When the (010) surface plane of Y5ZrN6 in C2/m (5.1 Å film) is calculated with DFT (r2SCAN), the average distance from each atom to its closest neighbor is 2.306 angstrom, the distance between the top and bottom atomic planes of the slab is 3.304 angstrom and the minimum nearest-neighbour distance is 2.217 angstrom.
We ran DFT (r2SCAN) on the (010) surface plane of Ni5As2 in Ibam (11.2 Å film) and found that its average distance from each atom to its closest neighbor is 2.303 angstrom, its distance between the top and bottom atomic planes of the slab is 10.37 angstrom and its minimum nearest-neighbour distance is 2.246 angstrom.
When a (101) film of Hf2Ni2Ga (about 12 Å thick (on the ordered crystal's own axes), with Fe for the outermost Ni) is calculated with DFT-PBEsol, the average distance from each atom to its closest neighbor is 2.498 angstrom, the height difference Δz between the highest and lowest atoms is 11.05 angstrom and the distance from a substituted site to the nearest host atom in the film is 2.380 angstrom.
We ran hybrid DFT (HSE06) on the (010) surface plane of Hg2ZnTe3 in Cc (13.5 Å film) and found that its average distance from each atom to its closest neighbor is 2.690 angstrom, its distance between the top and bottom atomic planes of the slab is 11.94 angstrom and its minimum nearest-neighbour distance is 2.591 angstrom.
We ran DFT (r2SCAN) on the (101) surface plane of WRh in P4/mmm (11.2 Å film) and found that its average distance from each atom to its closest neighbor is 2.665 angstrom, its distance between the top and bottom atomic planes of the slab is 8.879 angstrom and its minimum nearest-neighbour distance is 2.638 angstrom.
We ran DFT (r2SCAN) on the (110) surface plane of WNi2 in Immm (8.5 Å film) and found that its average distance from each atom to its closest neighbor is 2.515 angstrom, its distance between the top and bottom atomic planes of the slab is 6.261 angstrom and its minimum nearest-neighbour distance is 2.507 angstrom.
When the (10-10) surface plane of BaTlSb in P63mc (4.2 Å film) is calculated with DFT-PBEsol, the average distance from each atom to its closest neighbor is 3.015 angstrom, the distance between the top and bottom atomic planes of the slab is 3.264 angstrom and the minimum nearest-neighbour distance is 2.889 angstrom.
We ran DFT-PBEsol on a (110)-cut slab of MgCo3Al2 (about 8 Å thick, with Tl for the outermost Al) and found that its average distance from each atom to its closest neighbor is 2.458 angstrom, its height difference Δz between the highest and lowest atoms is 7.911 angstrom and its distance from a substituted site to the nearest host atom in the film is 2.582 angstrom.
When the (010) surface plane of La3Ru2Cu4 in C2/m (6.3 Å film) is calculated with DFT (r2SCAN), the average distance from each atom to its closest neighbor is 2.471 angstrom, the distance between the top and bottom atomic planes of the slab is 4.367 angstrom and the minimum nearest-neighbour distance is 2.277 angstrom.
When the (100) surface plane of InNiO3 in Pnma (10.6 Å film) is calculated with DFT (r2SCAN), the average distance from each atom to its closest neighbor is 1.947 angstrom, the distance between the top and bottom atomic planes of the slab is 9.688 angstrom and the minimum nearest-neighbour distance is 1.856 angstrom.
When the (100) surface plane of BaPd2GaSb in P4/nmm (6.9 Å film) is calculated with DFT-PBEsol, the average distance from each atom to its closest neighbor is 2.725 angstrom, the distance between the top and bottom atomic planes of the slab is 4.921 angstrom and the minimum nearest-neighbour distance is 2.482 angstrom.
When the (11-20) surface plane of Ti2RhN in R-3m (7.3 Å film) is calculated with DFT (r2SCAN), the average distance from each atom to its closest neighbor is 2.158 angstrom, the distance between the top and bottom atomic planes of the slab is 5.838 angstrom and the minimum nearest-neighbour distance is 1.985 angstrom.
We ran DFT (r2SCAN) on the (10-11) surface of Pt3Zn2 in R-3m (7.3 Å film) and found that its average distance from each atom to its closest neighbor is 2.523 angstrom, its distance between the top and bottom atomic planes of the slab is 6.706 angstrom and its minimum nearest-neighbour distance is 2.510 angstrom.
We ran DFT-PBEsol on a (001) film of Y4Ga2N (about 15 Å thick (on the ordered crystal's own axes), with In for the outermost Y) and found that its average distance from each atom to its closest neighbor is 2.537 angstrom, its height difference Δz between the highest and lowest atoms is 12.09 angstrom and its distance from a substituted site to the nearest host atom in the film is 2.614 angstrom.
We ran hybrid DFT (HSE06) on the (101) surface plane of Cs2TeCl4I2 in I4/mmm (6.3 Å film) and found that its average distance from each atom to its closest neighbor is 2.862 angstrom, its distance between the top and bottom atomic planes of the slab is 4.106 angstrom and its minimum nearest-neighbour distance is 2.552 angstrom.
We ran DFT (r2SCAN) on the (100) surface plane of Ru3PtNi2 in Pmma (3.7 Å film) and found that its average distance from each atom to its closest neighbor is 2.440 angstrom, its distance between the top and bottom atomic planes of the slab is 2.099 angstrom and its minimum nearest-neighbour distance is 2.391 angstrom.
When the (100) surface plane of Ir3Co in Imm2 (6.7 Å film) is calculated with DFT-PBEsol, the average distance from each atom to its closest neighbor is 2.523 angstrom, the distance between the top and bottom atomic planes of the slab is 5.162 angstrom and the minimum nearest-neighbour distance is 2.422 angstrom.
When the (101) surface plane of CoSn2 in I4/mcm (6.1 Å film) is calculated with DFT-PBEsol, the average distance from each atom to its closest neighbor is 2.575 angstrom, the distance between the top and bottom atomic planes of the slab is 4.713 angstrom and the minimum nearest-neighbour distance is 2.529 angstrom.
When the (110) surface plane of PtAuAgZn in P4mm (4.1 Å film) is calculated with DFT (r2SCAN), the average distance from each atom to its closest neighbor is 2.651 angstrom, the distance between the top and bottom atomic planes of the slab is 2.529 angstrom and the minimum nearest-neighbour distance is 2.553 angstrom.
We ran DFT-PBEsol on the (11-20) surface plane of V4C2PS in P-6m2 (6.1 Å film) and found that its average distance from each atom to its closest neighbor is 2.028 angstrom, its distance between the top and bottom atomic planes of the slab is 7.403 angstrom and its minimum nearest-neighbour distance is 1.908 angstrom.
When the (110) surface plane of WCu4Al3 in P4/mmm (9.7 Å film) is calculated with DFT (r2SCAN), the average distance from each atom to its closest neighbor is 2.496 angstrom, the distance between the top and bottom atomic planes of the slab is 8.467 angstrom and the minimum nearest-neighbour distance is 2.418 angstrom.
When the (11-20) surface plane of ordered Cd0.4Zn0.6S0.4Te0.6 in R3m (8.4 Å film) is calculated with hybrid DFT (HSE06), the average distance from each atom to its closest neighbor is 2.500 angstrom, the distance between the top and bottom atomic planes of the slab is 7.511 angstrom and the minimum nearest-neighbour distance is 2.277 angstrom.
We ran DFT-PBEsol on a (001)-cut slab of CaPd2Sn (about 11 Å thick (on the ordered crystal's own axes), with Mg for the outermost Ca) and found that its average distance from each atom to its closest neighbor is 2.702 angstrom, its height difference Δz between the highest and lowest atoms is 7.875 angstrom and its distance from a substituted site to the nearest host atom in the film is 2.602 angstrom.
We ran DFT-PBEsol on a (110)-cut slab of Ba2ZnIn (about 14 Å thick, with Ca for the outermost Ba) and found that its average distance from each atom to its closest neighbor is 3.295 angstrom, its height difference Δz between the highest and lowest atoms is 11.26 angstrom and its distance from a substituted site to the nearest host atom in the film is 3.154 angstrom.